According to HSE, orthorhombic Ir2RhAg [Pmm2, #25] has an electronic density of states near the Fermi level (within about 0.2 eV) of 0.738 states/eV per atom and an average electron speed at the Fermi level of 4.668 10⁵ m/s.

According to r²SCAN, orthorhombic Ba2MgInZn2Ga4 [C222, #21] has an electronic density of states near the Fermi level (within about 0.4 eV) of 0.370 states/eV per atom, a largest normal-mode wavenumber at the simulation cell's Brillouin-zone center of 241.6 cm⁻¹ and a mixing energy relative to BaMgZnGa2 and BaInZnGa2 in the I-4m2 structure of -12.33 meV atom⁻¹.